Calculated properties

| Compound | Space group | Case | Theory | Remark | Result | lab value |
|---|---|---|---|---|---|---|
| Cd3Pb2Se5 | Imm2 | - | vdW-DF-cx | doubtful: it relaxed to a cell whose proportions differ from the given one's by over 8% | harmonic average of the effective mass of holes over crystal directions 0.982 m_0 | - |
| Sr3V2O8 | R-3m | +3% biaxial strain in the (0001) plane, other dimensions held | r2SCAN-L | doubtful | harmonic average of the effective mass of holes over crystal directions 2.483 m_0 | - |
| C2N2Se2Sn | P-1 | - | LAK | - | harmonic average of the effective mass of holes over crystal directions 0.652 m_0 | - |
| rhombohedral double perovskite Ba2BiO6Ta | - | P = 6 GPa | PBEsol | doubtful | harmonic average of the effective mass of holes over crystal directions 0.395 m_0 | - |
| C2H8N2 | P21/c | P = 4 GPa | LDA | doubtful | harmonic average of the effective mass of holes over crystal directions 0.994 m_0 | - |
| AsInS | C2/m | - | TASK | - | harmonic average of the effective mass of holes over crystal directions 1.168 m_0 | - |
| TaVO5 | Pmc21 | +4.5% biaxial strain in the (001) plane, other dimensions held | LDA | doubtful | harmonic average of the effective mass of holes over crystal directions 5.622 m_0 | - |
| BrFPb | - | atomically thin sheet | PBEsol | - | harmonic average of the effective mass of holes over crystal directions 0.903 m_0; average in-plane Young's modulus of the sheet 48.79 N/m | - |
| C6H4S4 | P21/c | P = 3 GPa | r2SCAN+rVV10 | - | harmonic average of the effective mass of holes over crystal directions 1.563 m_0 | - |
| LiNaTe2Zn | P3m1 | under biaxial strain of +3% in the (0001) plane | mTASK | - | harmonic average of the effective mass of holes over crystal directions 0.584 m_0 | - |
| SiN2 | Pa-3 | +1.2% biaxial strain in the (001) plane | mBJ | doubtful | harmonic average of the effective mass of holes over crystal directions 0.742 m_0 | - |
| CdPb4S5 | I4/mmm | - | r2SCAN | - | harmonic average of the effective mass of holes over crystal directions 0.255 m_0; median ħω of optical transitions 3.546 eV | - |
| C18H16Cl2N4Pd | P-1 | at 0.5 GPa | EV93 | doubtful | harmonic average of the effective mass of holes over crystal directions 8.999 m_0 | - |
| orthorhombic Ba2In2O5 | - | under biaxial strain of +1% in the (001) plane | HLE17 | doubtful | harmonic average of the effective mass of holes over crystal directions 0.997 m_0 | - |
| S2Zr | - | atomically thin sheet, in the unit cell of SnS2 | PBEsol | - | harmonic average of the effective mass of holes over crystal directions 0.246 m_0 | - |
| F4Si | C2/c | - | MGGAC | doubtful | harmonic average of the effective mass of holes over crystal directions 6.885 m_0 | - |
| Al3As4In2Sb | Imm2 | in the unit cell of Ga2Al3As4Sb | LAK | - | harmonic average of the effective mass of holes over crystal directions 0.385 m_0 | - |
| tetragonal MoO4Sr | - | P = 8 GPa | r2SCAN | doubtful | harmonic average of the effective mass of holes over crystal directions 2.298 m_0 | - |
| CdN2Ti | P3m1 | - | r2SCAN+rVV10 | - | harmonic average of the effective mass of holes over crystal directions 0.404 m_0 | - |
| CH7P7Se4 | Pc | - | rVV10 | - | harmonic average of the effective mass of holes over crystal directions 1.477 m_0; G_VRH 4.33 GPa; E_Hill 11.75 GPa; polycrystalline Poisson's ratio ν (Hill average) 0.356 | - |
| Ge2H6O2S | Cmcm | - | rVV10 | doubtful | harmonic average of the effective mass of holes over crystal directions 1.183 m_0 | - |
| O5Sr2Y2 | P4/mmm | - | LDA (VWN) | doubtful | harmonic average of the effective mass of holes over crystal directions 1.222 m_0 | - |
| Ge2O8SiSn | Pmmm | - | TPSS | - | harmonic average of the effective mass of holes over crystal directions 1.448 m_0 | - |
| CSi | P3m1 | uniaxial strain ε = +2% along [1-100] | mBJ | - | harmonic average of the effective mass of holes over crystal directions 0.637 m_0; median ħω of optical transitions 8.324 eV | unstrained CSi (6H, P63mc): hole mass 1 m_e |
| KNbO3 | Amm2 | +3% shear strain between [001] and [100] | HSE06 | doubtful | harmonic average of the effective mass of holes over crystal directions 1.521 m_0 | - |
| Al2CS | P-4m2 | - | rMGGAC | - | harmonic average of the effective mass of holes over crystal directions 0.532 m_0 | - |
| HSScSe | Cmc21 | under biaxial strain of +3% in the (010) plane | r2SCAN+rVV10 | doubtful | harmonic average of the effective mass of holes over crystal directions 0.714 m_0 | - |
| NO2SrTa | Pmc21 | uniaxial strain ε = -2% along [010] | WC | doubtful | harmonic average of the effective mass of holes over crystal directions 0.759 m_0 | - |
| Fr2AsOF5 | I4mm | at 6 GPa | r2SCAN | - | harmonic average of the effective mass of holes over crystal directions 1.688 m_0 | - |
| O4SiZn2 | I-42d | uniaxial strain ε = -2% along [001] | TPSS | doubtful | harmonic average of the effective mass of holes over crystal directions 2.668 m_0 | - |
| AgCl6Rb2Rh | Fm-3m | - | OFR2 | - | harmonic average of the effective mass of holes over crystal directions 2.566 m_0 | - |
| Sc3Ga2N5 | I-4m2 | -1.2% biaxial strain in the (001) plane | r2SCAN | - | harmonic average of the effective mass of holes over crystal directions 1.004 m_0; strain energy Es 2.283 meV atom⁻¹; mean biaxial stress (tension positive) -2.319 GPa | - |